O-adsorbed NiAl(110) (θ = 13.0 O/nm², initially adsorbate-free surface), removal of one surface atom as AlO(g), 0.92 nm² cell by r2SCAN+rVV10 (remark: not checked against measurements; a rebuilt layer, which a real surface needn't reach; an upper bound; r2SCAN+rVV10's magnetism here may be an artefact) -> E_removal (easiest site found, any ligands from the surface) 7.75 eV
rearranged, otherwise bare β-Ga2O3(010) slab with H adatoms at an areal density of 10.2 nm⁻², removal of one surface atom as H2O(g), 1.37 nm² cell by RPBE//r2SCAN+rVV10 (remark: not checked against measurements; a rebuilt layer, which a real surface needn't reach; an upper bound) -> E_removal (easiest site found, any ligands from the surface) 0.93 eV
AlN(10-10), with one F on each top Al and one H on each top N, after adsorbing 1.1 HF per nm², removal of one surface atom as AlF3(g), 0.93 nm² cell by RPBE//r2SCAN+rVV10 (remark: not checked against measurements; an upper bound) -> E_removal (easiest site found, any ligands from the surface) 2.84 eV
Si(100)-(2×1), with one H on each dimer atom, after adsorbing 2.5 HF per nm², removal of one surface atom as SiF3(g), 1.18 nm² cell by HSE06//r2SCAN+rVV10 (remark: not checked against measurements; a rebuilt layer, which a real surface needn't reach; an upper bound) -> E_removal (easiest site found, any ligands from the surface) 2.45 eV
bare Al(111) following chlorine adsorption, 4.8 × 10¹⁴ cm⁻² Cl added, removal of one surface atom as AlCl3(g), 0.83 nm² cell by RPBE//r2SCAN+rVV10 (remark: not checked against measurements; a rebuilt layer, which a real surface needn't reach; an upper bound) -> E_removal (easiest site found, any ligands from the surface) 0.53 eV
H-adsorbed InP(110) (θ = 8.2 H/nm², initially adsorbate-free surface), removal of one surface atom as InH3(g), 1.47 nm² cell by RPBE//r2SCAN+rVV10 (remark: not checked against measurements; an upper bound) -> E_removal (easiest site found, any ligands from the surface) 5.04 eV
HCl/a-Al2O3 (coverage 9.9 nm⁻², clean starting surface), removal of one surface atom as H2O(g), 1.11 nm² cell by rev-vdW-DF2//r2SCAN+rVV10 (remark: not checked against measurements; a rebuilt layer, which a real surface needn't reach; an upper bound; one patch of a glass that a learned potential made) -> E_removal (easiest site found, any ligands from the surface) 1.08 eV
initially bare amorphous InGaZnO4 slab with 0.9 O/nm² removed and 2 F added in place of each, removal of one surface atom as ZnF2(g), 1.16 nm² cell by HSE06//r2SCAN+rVV10 (remark: not checked against measurements; an upper bound; one patch of a glass that a learned potential made) -> E_removal (easiest site found, any ligands from the surface) 4.22 eV
(0001) surface of β-Si3N4 bearing 6.0 OH and 6.0 NH per nm², after 6.0 OH per nm² were replaced by Cl, removal of one surface atom as SiCl4(g), 1.50 nm² cell by rev-vdW-DF2//r2SCAN+rVV10 (remark: not checked against measurements; an upper bound; the starting surface has a lower form) -> E_removal (easiest site found, any ligands from the surface) 7.71 eV
bare Cu(111) following fluorine adsorption, 9.1 × 10¹⁴ cm⁻² F added, removal of one surface atom as CuF2(g), 0.66 nm² cell by rev-vdW-DF2//r2SCAN+rVV10 (remark: not checked against measurements; an upper bound) -> E_removal (easiest site found, any ligands from the surface) 3.13 eV
bare W(110) following hydrogen adsorption, 7.1 × 10¹⁴ cm⁻² H added, removal of one surface atom as W(g), 0.85 nm² cell by RPBE//r2SCAN+rVV10 (remark: not checked against measurements; an upper bound) -> E_removal (easiest site found, any ligands from the surface) 9.05 eV
fluorine-terminated rutile SnO2(110) slab (4.7 on-top and 4.7 bridge-site F per nm²) that has adsorbed 4.7 HF per nm², removal of one surface atom as SnF4(g), 1.29 nm² cell by rev-vdW-DF2//r2SCAN+rVV10 (remark: not checked against measurements; a rebuilt layer, which a real surface needn't reach; an upper bound; sensitive to the slab's thickness) -> E_removal (easiest site found, any ligands from the surface) 1.21 eV
initially bare Mo(100), after adsorbing 20.2 Cl per nm², removal of one surface atom as MoCl(g), 0.79 nm² cell by rev-vdW-DF2//r2SCAN+rVV10 (remark: not checked against measurements; a rebuilt layer, which a real surface needn't reach; an upper bound; its electronic state is in doubt) -> E_removal (easiest site found, any ligands from the surface) 5.07 eV
F-adsorbed GaN(10-10) (θ = 18.3 F/nm², initially adsorbate-free surface), removal of one surface atom as GaF3(g), 0.99 nm² cell by HSE06//r2SCAN+rVV10 (remark: not checked against measurements; a rebuilt layer, which a real surface needn't reach; an upper bound) -> E_removal (easiest site found, any ligands from the surface) 2.26 eV
Si0.5Ge0.5(100)-(2×1), one H on each dimer atom, with 6.5 H nm⁻² subsequently substituted by F, removal of one surface atom as GeF4(g), 1.23 nm² cell by HSE06//r2SCAN+rVV10 (remark: not checked against measurements; a rebuilt layer, which a real surface needn't reach; an upper bound; one random arrangement of the alloy) -> E_removal (easiest site found, any ligands from the surface) 5.62 eV
Br-adsorbed RuAl(110) (θ = 4.0 Br/nm², initially adsorbate-free surface), removal of one surface atom as Ru(g), 1.00 nm² cell by rev-vdW-DF2//r2SCAN+rVV10 (remark: not checked against measurements; an upper bound; r2SCAN+rVV10's magnetism here may be an artefact) -> E_removal (easiest site found, any ligands from the surface) 7.54 eV